According to ωB97X-D3(BJ), gaseous InMe2(iPr)⁻ (doublet, anion of: isopropyldimethylindium) has a shortest In-C distance (center to ligand) of 2.230 Å, a longest In-C distance (center to ligand) of 2.242 Å, a smallest C-In-C angle of 106 degrees and a largest C-In-C angle of 109 degrees.
According to PBE0-D3(BJ), gaseous In(MeCp)3 has a shortest In-C distance (centre to ligand) of 2.228 Å, a longest In-C distance (centre to ligand) of 3.361 Å, an intrinsic atomic orbital charge on the central In of 1.03 e and a Bader charge on the central In of 1.30 e.